{"compound": "SeO2", "space_group": "Pmc21, No. 26", "method": "HSE06+D3", "calculated smallest direct gap [eV]": 5.545, "median optical transition energy [eV]": 9.161}
{"compound": "UCo4B", "space_group": "P6/mmm, No. 191", "method": "DFT-LDA", "remark": "doubtful: it includes the strain energy of another functional's geometry", "formation energy from the elements [eV per atom]": -0.3}
{"compound": "La2SnBr2", "space_group": "R-3m, No. 166", "method": "HSE12", "calculated smallest direct gap [eV]": 1.025}
{"compound": "KVCl6", "space_group": "F-43m, No. 216", "system": "+2% strain along the [111] axis, no transverse cell relaxation", "method": "GGA-PBEsol", "strain energy per atom [meV per atom]": 0.214, "σ_uniaxial (tensile > 0) [GPa]": 0.268}
{"compound": "Ba2N", "space_group": "R-3m, No. 166", "method": "r2SCAN+rVV10", "DOS near EF (about ±0.2 eV) [states/eV per atom]": 0.557, "⟨vF⟩ [10⁵ m/s]": 3.015}
{"compound": "IrSn2", "space_group": "Fm-3m, No. 225", "system": "ε_biax = -0.75% in the (110) plane", "lab value": "unstrained IrSn2 (Fm-3m): band gap 0 eV (a metal, no gap)", "method": "HSE", "calculated band gap Eg [eV]": 0.0}
{"compound": "In2SnGeGa2Se6", "space_group": "Amm2, No. 38", "system": "ε_biax = +0.75% in the (001) plane", "method": "MGGAC", "DOS near EF (about ±0.4 eV) [states/eV per atom]": 0.340}
{"compound": "SrGeZnSb2", "space_group": "Cmc21, No. 36", "method": "GGA-PBEsol", "volume per atom [Å3/atom]": 26}
{"compound": "Cu5Al6", "space_group": "Immm, No. 71", "method": "HSE", "volume per atom [Å3/atom]": 14}
{"compound": "FeCoMn", "space_group": "Pnma, No. 62", "method": "r²SCAN", "DOS near EF (about ±0.4 eV) [states/eV per atom]": 1.164}
{"compound": "Sc2HfO", "space_group": "P63/mmc, No. 194", "method": "MACE-MPA-0 (machine-learned potential)", "C44 [GPa]": 56.78, "Poisson's ratio (Voigt–Reuss–Hill average)": 0.261, "vL (polycrystal) [km s⁻¹]": 5.506, "transverse acoustic velocity vT in polycrystalline form [km s⁻¹]": 3.134, "ΘD (elastic) [K]": 402.6}
{"compound": "Sr4RhAg3", "space_group": "R-3m, No. 166", "method": "r²SCAN", "DOS near EF (about ±0.2 eV) [states/eV per atom]": 0.531, "Voigt–Reuss–Hill shear modulus [GPa]": 15.70, "Hill Young's modulus EH [GPa]": 41.13, "C11 [GPa]": 55.60, "C12 [GPa]": 27.31, "C13 [GPa]": 24.55}
{"compound": "As8O8Te3S", "space_group": "P4/mmm, No. 123", "method": "r²SCAN", "DOS near EF (about ±0.4 eV) [states/eV per atom]": 0.101}
{"compound": "CoZr4N5", "space_group": "I4/m, No. 87", "system": "collinear AFM, moments changing sign from one (001) plane to the next", "method": "HSE", "calculated band gap Eg [eV]": 0.0}
{"compound": "InGa3Te2Se2", "space_group": "Cm, No. 8", "method": "PET-OMat-S+D3(BJ) (machine-learned potential)", "formation energy from the elements [eV per atom]": -0.4}
{"compound": "SrO", "space_group": "P63/mmc, No. 194", "system": "ε_biax = +2% in the (11-20) plane, all other strains zero", "lab value": "unstrained SrO (NaCl type, Fm-3m): smallest direct gap 5.79 eV (single crystal, 2 K, direct gap at X point)", "method": "r²SCAN", "calculated smallest direct gap [eV]": 3.467}
{"compound": "ScTi2N3", "space_group": "P-3m1, No. 164", "method": "DFT-LDA", "remark": "doubtful: it includes the strain energy of another functional's geometry", "formation energy from the elements [eV per atom]": -2.5}
{"compound": "CsRb2CdF5", "space_group": "Immm, No. 71", "system": "ε_biax = -2.25% in the (100) plane, all other strains zero", "method": "GLLB-SC", "average electron effective mass [m_0]": 0.70}
{"compound": "La2PdPtGe2N2", "space_group": "P-4m2, No. 115", "system": "-1.6% [110] uniaxial strain", "method": "GGA-PBEsol", "volume per atom [Å3/atom]": 17}
{"compound": "InSb4Te7", "space_group": "P-3m1, No. 164", "system": "ε_biax = +1.6% in the (0001) plane, all other strains zero", "method": "rev-vdW-DF2", "DOS near EF (about ±0.4 eV) [states/eV per atom]": 0.285, "strain energy per atom [meV per atom]": 4.482, "mean biaxial stress (tension positive) [GPa]": 1.311}
{"compound": "Cs2SiH6", "space_group": "Fm-3m, No. 225", "method": "GGA-PBEsol", "volume per atom [Å3/atom]": 16}
{"compound": "La4Zn3", "space_group": "R-3, No. 148", "method": "GGA-PBEsol", "remark": "without LO-TO splitting", "highest optical phonon frequency at Γ [cm^-1]": 134}
{"compound": "Ge2Te5", "space_group": "C2/m, No. 12", "method": "r²SCAN", "formation energy from the elements [eV per atom]": 0.0}
{"compound": "CSe2", "space_group": "Cmce", "method": "mTASK", "average electron effective mass [m_0]": 1.81}